Calculated properties

Task: estimate the r2SCAN+rVV10 result for initially bare InP(110), after adsorbing 0.7 O per nm² (1.47 nm² cell) (remark: from a provisional projection; this coverage is unstable against its neighbours, or a lower structure was missed).
Answer: ICOHP_avg,before of retained P–In back bonds for surface P that ends up bonded to 1 added O -4.80 eV and mean ICOHP of the intact P–In back bonds after modification, for surface P bonded to 1 added O -4.23 eV